Calculated properties

* calcium carbide (space group #139), (001)-oriented surface, 12.7 Å thick: DFT-LDA (remark: doubtful: it includes the strain energy of another functional's geometry) E_surf 0.93 J/m²
* MgAl4 (space group P-1), (010) surface, 9.4 Å film: DFT (PBEsol) E_surf 1.01 J/m²
* paracostibite cobalt antimony sulfide, (001)-oriented surface, 5.8 Å thick: DFT (PBEsol) E_surf 0.92 J/m²
* MgGeAs2 (space group I-42d), (110) surface, 8.4 Å film: SevenNet-0 (machine-learned potential) E_surf 0.53 J/m²
* Pd (space group Fm-3m), (110) surface, 7.0 Å film: EAM (force field) E_surf 1.48 J/m²; vs measured: Pd (fcc, Fm-3m): mean surface energy 2.1 J/m²
* Pt2AuAg (space group #12), (010)-oriented surface, 5.6 Å thick: DFT-LDA (remark: doubtful: it includes the strain energy of another functional's geometry) E_surf 2.26 J/m²
* fcc magnesium, (311)-oriented surface, 8.1 Å thick: EAM (force field) E_surf 0.45 J/m²; vs measured: Mg (P63/mmc): mean surface energy 0.79 J/m²
* fluorite-type PtSn2, (111)-oriented surface, 15.1 Å thick: PET-OMAD-S (machine-learned potential) E_surf 0.61 J/m²
* ZB indium phosphide, (110)-oriented surface, 6.3 Å thick: DFT (PBE) E_surf 0.62 J/m²; vs measured: surface energy 0.86 J/m² (single crystal, (110) face, indentation bend fracture)
* VTaC2 (space group #123), (110)-oriented surface, 8.7 Å thick: r2SCAN meta-GGA E_surf 1.48 J/m²
* fcc copper, (311)-oriented surface, 4.3 Å thick: DFT-LDA E_surf 2.11 J/m²; vs measured: Cu (Fm-3m): mean surface energy 1.75 J/m² (in ultra high vacuum or helium)
* TiCu (space group #123), (110)-oriented surface, 3.7 Å thick: DFT (PBEsol) (remark: doubtful: it includes the strain energy of another functional's geometry) E_surf 1.90 J/m²
* hcp indium, (0001)-oriented surface, 13.2 Å thick: PET-OMat-S (machine-learned potential) E_surf 0.26 J/m²; vs measured: In (I4/mmm): mean surface energy 0.63 J/m² (generally measured just below melting point)
* N-phase sodium niobate, (11-20)-oriented surface, 8.2 Å thick: MACE-MPA-0 (machine-learned potential) E_surf 0.83 J/m²
* LiSi2N3 (space group #36), (110)-oriented surface, 9.2 Å thick: PET-OMAD-S (machine-learned potential) E_surf 1.75 J/m²
* In3P2As (space group P3m1), (11-20) surface, 8.4 Å film: DFT (PBEsol) E_surf 0.61 J/m²
* galena (lead sulfide) (space group #225), (110)-oriented surface, 4.2 Å thick: DFT (PBE) (remark: doubtful: it includes the strain energy of another functional's geometry) E_surf 0.25 J/m²
* NaLiSiH6 (space group #216), (110)-oriented surface, 7.5 Å thick: r2SCAN meta-GGA E_surf 0.42 J/m²
* β-HgS (space group F-43m), (110) surface, 12.5 Å film: r2SCAN meta-GGA E_surf 0.22 J/m²
* Ba2YTaO6 (space group Fm-3m), (110) surface, 8.9 Å film: DFT (PBEsol) E_surf 1.39 J/m²
* BaAg2S2 (space group #164), (11-20)-oriented surface, 6.6 Å thick: DFT (PBE) E_surf 0.39 J/m²
* Li2ZnGe (space group #216), (110)-oriented surface, 10.8 Å thick: PBE+D3(BJ) (remark: doubtful: it includes the strain energy of another functional's geometry) E_surf 1.09 J/m²
* ordered Cd0.4Zn0.6S (space group #160), (11-20)-oriented surface, 5.9 Å thick: PET-MAD-S 1.6+D3(BJ) (machine-learned potential) E_surf 0.61 J/m²
* HgCdSTe (space group #156), (11-20)-oriented surface, 6.6 Å thick: DFT (PBEsol) E_surf 0.18 J/m²
* Ir2Pd3 (space group #71), (001)-oriented surface, 20.3 Å thick: vdW-DF-cx (remark: doubtful: it includes the strain energy of another functional's geometry) E_surf 2.36 J/m²
* AlBN2 (space group #156), (11-20)-oriented surface, 10.0 Å thick: DFT (PBEsol) E_surf 1.06 J/m²
* ordered Mg0.5Zn0.5O (space group #123), (110)-oriented surface, 8.5 Å thick: DFT (PBE) (remark: doubtful: it includes the strain energy of another functional's geometry) E_surf 0.64 J/m²
* ordered Ba0.5Sr0.5F2 (space group #129), (100)-oriented surface, 4.2 Å thick: PET-MAD-S 1.6 (machine-learned potential) E_surf 0.53 J/m²
* ThPd2Si2 (space group I4/mmm), (100) surface, 4.2 Å film: PET-OMat-S (machine-learned potential) E_surf 1.49 J/m²
* Li2RuSb2 (space group #63), (010)-oriented surface, 14.0 Å thick: DFT-LDA E_surf 0.25 J/m²
* FeNi2 (space group #139), (001)-oriented surface, 21.2 Å thick: PET-OMat-S (machine-learned potential) E_surf 2.30 J/m²
* NiCu3 (space group #12), (010)-oriented surface, 6.3 Å thick: DFT (PBEsol) E_surf 2.09 J/m²